Q: What does r2SCAN+rVV10 give for the etch step F2(g) → F (on a further Ge and a further Si) + F (on the site's own Si), with the surface's Ge-Si parted (the first reaction of F2 near the Si-Ge dimer bond of (*Ge)2(*GeF)SiF) on (100)-(2×1) Si₀.₅Ge₀.₅ with one F on each dimer atom (near the site: one Ge atom starts bonded to F at 1.74, Si at 2.40, Si at 2.41, Si at 2.46 Å, 1.22 nm² cell) (remark: this method missed its lab check on barriers; another bond may react more easily; one random arrangement of the alloy; the saddle may be that of another motion)?
A: The activation barrier (from the adsorbed state) is 0.06 eV, the transition-state energy (relative to the separated reactants) is -0.16 eV, the reverse barrier is 6.78 eV and the overall barrier (largest rise from any state to a later one) is 0.06 eV.

Task: estimate the transition-state theory with Eckart tunneling on r2SCAN-D4//ωB97X-D3(BJ) result for the gas-phase protolysis TaH3Cp2 + HCOOH → TaH3(HCOO)Cp + CpH (remark: the same calculation in ωB97M-V missed its lab check on rates; part of the path wasn't followed, so the barrier may be higher).
Answer: log10 of the rate constant in cm³ molecule⁻¹ s⁻¹ (100 °C, high-pressure limit) -31.6, log10 of the rate constant in cm³ molecule⁻¹ s⁻¹ (200 °C, high-pressure limit) -27.9, log10 of the rate constant in cm³ molecule⁻¹ s⁻¹ (300 °C, high-pressure limit) -25.4 and log10 of the rate constant in cm³ molecule⁻¹ s⁻¹ (400 °C, high-pressure limit) -23.6